K5CoSeO2 (space group P4/mmm, #123), antimony-for-selenium substitution, 1 in 4 by r2SCAN+rVV10 -> net spin moment of the cell 9 μB, largest spin moment on one atom 1.910 μB
alpha-trizinc divanadate, tellurium-for-vanadium substitution, 1 in 4 by r2SCAN+rVV10 -> net spin moment of the cell 1 μB, largest spin moment on one atom 0.301 μB
L12 CrPt3 (space group Pm-3m, #221), silver-for-chromium substitution, 1 in 8 by DFT-HSE06 (remark: doubtful) -> net spin moment of the cell 23.34 μB
FrCuCl3 (space group C2/c), Br substituting for Cl (5-fold site), 1 in 18 by DFT-PBEsol -> net spin moment of the cell 6 μB, largest spin moment on one atom 0.510 μB
ZrSiO4 (space group I41/amd), Bi substituting for Si, 1 in 8 by r2SCAN+D3(BJ)-ATM -> net spin moment of the cell 1 μB, largest spin moment on one atom 0.173 μB
chromium gallium carbide MAX phase (space group P6_3/mmc, #194), lead-for-gallium substitution, 25% Pb by DFT-PBEsol (remark: doubtful) -> net spin moment of the cell 0.759 μB, largest spin moment on one atom 0.346 μB
Fe3GaSn2 (space group P6/mmm), neutral Sn vacancy, 36-atom cell by DFT-PBEsol -> net spin moment of the cell 0.000 μB, largest spin moment on one atom 1.950 μB
InAl4P4As (space group Imm2, #44), neutral aluminum vacancy (site 2 of 4), 30-atom cell by TM (remark: doubtful: the moment doesn't fit the electron count, so bands are partly filled on this k-mesh) -> net spin moment of the cell 2.19 μB, largest spin moment on one atom 0.247 μB
double perovskite Ba2YSbO6, hafnium-for-yttrium substitution, 1 in 4 by DFT-HSE06 (remark: doubtful) -> net spin moment of the cell 0.250 μB, largest spin moment on one atom 0.032 μB
V2SiO5 (space group I4_1/amd, #141), germanium-for-silicon substitution, 1 in 4 by r2SCAN+D3(BJ) -> net spin moment of the cell 16 μB, largest spin moment on one atom 1.654 μB
MgH4O2I2 (space group C2/m), Te substituting for I, 1 in 6 by DFT-r2SCAN -> net spin moment of the cell 1 μB, largest spin moment on one atom 0.384 μB
hexagonal perovskite Ba5Ta4O15, silicon-for-oxygen substitution (site 3 of 3), 1 in 15 by DFT-PBEsol (remark: doubtful: the moment doesn't fit the electron count, so bands are partly filled on this k-mesh) -> net spin moment of the cell 0.875 μB, largest spin moment on one atom 0.309 μB
BaMg2Sb2 (space group C2/c, #15), selenium-for-antimony substitution, 1 in 16 by DFT (LDA) (remark: doubtful) -> net spin moment of the cell 0.096 μB, largest spin moment on one atom 0.012 μB
InSb (indium monoantimonide), strontium-for-indium substitution, 1 in 16 by MS1 (remark: doubtful) -> net spin moment of the cell 0.498 μB, largest spin moment on one atom 0.024 μB
In2SiO5 (space group P-1, #2), neutral silicon vacancy (site 1 of 2), 32-atom cell by DFT-PBEsol -> net spin moment of the cell 4 μB, largest spin moment on one atom 0.966 μB
1T-vanadium(IV) sulfide, tin-for-vanadium substitution, 1 in 9 by rVV10 (remark: doubtful) -> net spin moment of the cell 0.001 μB
RbKLi2Se2 (space group P4mm, #99), arsenic-for-selenium substitution (site 2 of 2), 1 in 8 by DFT-r2SCAN -> net spin moment of the cell 1 μB, largest spin moment on one atom 0.446 μB
xifengite (Fe5Si3), antimony-for-iron substitution (15-fold site), 1 in 20 by DFT-HSE06 (remark: doubtful) -> net spin moment of the cell 39.71 μB
Li3NbO4 (space group I-43m), Y substituting for Nb, 1 in 4 by DFT-PBEsol -> net spin moment of the cell 2 μB, largest spin moment on one atom 0.341 μB
FeCl4 (iron(IV) chloride) (space group Cmmm, #65), neutral antisite iron on the chlorine sublattice (1-fold site), 30-atom cell by DFT-r2SCAN (remark: doubtful: the moment doesn't fit the electron count, so bands are partly filled on this k-mesh) -> net spin moment of the cell 5.667 μB, largest spin moment on one atom 3.859 μB
CaMnGe2O7 (space group C2, #5), neutral interstitial argon, 33-atom cell by DFT-r2SCAN -> net spin moment of the cell 9 μB, largest spin moment on one atom 2.642 μB
HfCrAlC (space group P-6m2), neutral Al interstitial, 32-atom cell by r2SCAN+rVV10 (remark: doubtful) -> net spin moment of the cell 15.42 μB
KSe (dipotassium diselenide) (space group P-62m, #189), neutral potassium vacancy (site 1 of 2), 36-atom cell by DFT-PBEsol (remark: doubtful) -> net spin moment of the cell 0.456 μB, largest spin moment on one atom 0.035 μB
CdIn4As4Se (space group R3m, #160), germanium-for-arsenic substitution (site 1 of 4), 1 in 16 by DFT (LDA) (remark: doubtful) -> net spin moment of the cell 0.047 μB, largest spin moment on one atom 0.008 μB
InAl5Sb6 (space group P3m1), Pb substituting for In, 1 in 4 by DFT-r2SCAN (remark: doubtful: the moment doesn't fit the electron count, so bands are partly filled on this k-mesh) -> net spin moment of the cell 0.561 μB, largest spin moment on one atom 0.085 μB
Rb2MgZnF6 (space group P4/mmm, #123), neutral rubidium vacancy, 30-atom cell by DFT-PBEsol -> net spin moment of the cell 0.972 μB, largest spin moment on one atom 0.108 μB
TaCo2 (space group Fd-3m), Li substituting for Ta, 1 in 8 by DFT-r2SCAN (remark: doubtful) -> net spin moment of the cell 20.29 μB
sillimanite (Al2SiO5) (space group Pnma), H substituting for O (next to 1 Al and 1 Si), 1 in 20 by DFT-PBEsol -> net spin moment of the cell 1 μB, largest spin moment on one atom 0.087 μB
CaCrP2O7 (space group P-1, #2), neutral calcium vacancy, 44-atom cell by DFT-r2SCAN (remark: not the ground state) -> net spin moment of the cell 14 μB, largest spin moment on one atom 3.205 μB
Ga3AlP4 (space group P3m1), Pb substituting for Al (site 1 of 2), 1 in 6 by B1WC (remark: doubtful) -> net spin moment of the cell 0.500 μB, largest spin moment on one atom 0.060 μB
BaMgF4 (space group Cmc21), Cu substituting for Mg, 1 in 4 by DFT-PBEsol -> net spin moment of the cell 1 μB, largest spin moment on one atom 0.727 μB
Cr2CoGaO6 (space group R3, #146), nickel-for-cobalt substitution, 14.3% Ni by TASK (remark: doubtful: the moment doesn't fit the electron count, so bands are partly filled on this k-mesh) -> net spin moment of the cell 66.75 μB, largest spin moment on one atom 3.162 μB